| compound | space group | system | method | result |
|---|---|---|---|---|
| K2ScSi4O10F | I4/m | - | r²SCAN | highest phonon frequency 1174 cm-1; highest longitudinal phonon frequency at gamma 1168 cm-1; mean phonon frequency 460 cm-1; Debye temperature of the mean phonon frequency 883 K; widest phonon gap 188 cm-1; zero point energy 85.6 meV/atom |
| AlLiP2S6 | C2/c | p-type carriers | r2SCAN + SOC | highest power factor over relaxation time (300 K) 9.9 ×10¹⁰ W/(m K² s); highest power factor over relaxation time (600 K) 18 ×10¹⁰ W/(m K² s); highest power factor over relaxation time (900 K) 23 ×10¹⁰ W/(m K² s) |
| AgScPo2 | P-3m1 | - | r2SCAN+rVV10 | highest phonon frequency 224 cm-1; highest longitudinal phonon frequency at gamma 224 cm-1; mean phonon frequency 92 cm-1; Debye temperature of the mean phonon frequency 177 K; widest phonon gap 27 cm-1; zero point energy 17.2 meV/atom |
| knebelite (FeMnSiO4) | - | T = 300 K | r2SCAN+U | frequency below which heat is carried in 100 nm grains (50%) 86 cm-1; frequency below which heat is carried in 100 nm grains (90%) 245 cm-1 |